## bixbyite In$_2$O$_3$(111) with a bridging hydroxyl coverage of 3.4 OH/nm², reaction OH* + H2S → SH* + H2O (surface group's replacement), in-plane supercell area 1.78 nm²
transition-state theory on rev-vdW-DF2//r2SCAN+rVV10 results
remark: not checked against measurements; a barrierless path may exist; the product isn't quite the equation's; the saddle may be that of another motion
log10[k(100 °C)/s⁻¹], starting from an intermediate: 10.0
log10[k(200 °C)/s⁻¹], starting from an intermediate: 10.4
log10[k(300 °C)/s⁻¹], starting from an intermediate: 10.7
log10[k(400 °C)/s⁻¹], starting from an intermediate: 11.0